First-principles data

hydroxylated (101) face of α-cristobalite SiO2 with 4.9 OH nm⁻² present as single silanols, gain peak (mostly the O-H stretch of hydrogen-bonded OH bonded to Mo) in the infrared difference spectrum (after less before, reacting groups only, field normal to the surface, 20 cm-1 line width) of the step O-MoCl3(OH)* + H2O → O-MoCl2(OH)2* + HCl (earlier: MoCl5 binds at O-H and loses Cl as HCl, then H2O replaces the grafted group's Cl with OH, releasing HCl), cell area 1.6 nm²; r2SCAN+rVV10 (remark: such values missed their lab check in r2SCAN+rVV10; the product may have lower forms); harmonic normal-mode frequency 3157 1/cm
monoclinic HfO2, substitutional niobium on the hafnium site neighboring substitutional nitrogen on the oxygen site, charge -1, spin 1/2, on the O site with 4 Hf at a mean 2.20 Å, about C1 symmetry, nucleus: O with 2 Hf at 2.01 to 2.14 Å and 1 Nb at 2.05 Å, 2.05 Å from the atom with the most spin; PBEsol on HSE06 geometries (remark: the sign means little, as η is near 1); ¹⁷O quadrupolar coupling constant C_Q -1.52 MHz